First-principles data

| Crystal | Symmetry | System | Functional | Remark | ω_max(Γ) [1/cm] |
|---|---|---|---|---|---|
| Tl2ZnSe4 | I-4 | - | DFT (r2SCAN) | without LO-TO splitting | 208 |
| BiSb3 | R-3m | - | HISS | without LO-TO splitting | 169 |
| Si7C | Amm2 | +1.12% shear strain between [100] and [001] | MACE-MPA-0 (machine-learned potential) | without LO-TO splitting | 507 |
| AuCaSrSb | F-43m | ε_[100] = +1.5%, uniaxial | PET-OMAD-S (machine-learned potential) | without LO-TO splitting | 156 |
| AuTlI2 | C2/m | ε_[001] = -1%, uniaxial | DFT-PBEsol | without LO-TO splitting | 200 |
| PtLa2Ge3 | Imm2 | - | PET-OMAD-S (machine-learned potential) | without LO-TO splitting | 250 |
| AlIn4PAs4 | Imm2 | - | HSEsol | without LO-TO splitting | 363 |
| Ti2HfO6 | P-31m | - | DFT-PBEsol | without LO-TO splitting | 758 |
| orthorhombic NiGe | Pnma | under biaxial strain of +0.8% in the (010) plane | DFT-PBEsol | without LO-TO splitting | 277 |
| GaAuTe2 | I-42d | ε_[110] = +3.6%, uniaxial | DFT (LDA) | without LO-TO splitting | 204 |
| Al3Rh2Nb | P4/mmm | under biaxial strain of +1% in the (001) plane | DFT-PBEsol | without LO-TO splitting | 392 |
| AgHf3 | P4/mmm | - | DFT (LDA) | without LO-TO splitting | 162 |
| HgO | R3m | - | DFT-PBEsol | without LO-TO splitting | 297 |
| Mg2HfZn6 | P6/mmm | - | DFT-PBEsol | without LO-TO splitting | 218 |
| RuCoF6 | R-3 | at 3 GPa | DFT (r2SCAN) | doubtful: the run may have ended in a false, metastable or unconverged electronic or spin state; without LO-TO splitting | 578 |
| Ba2N2H | C2/c | under biaxial strain of -2% in the (001) plane | DFT (r2SCAN) | without LO-TO splitting | 1315 |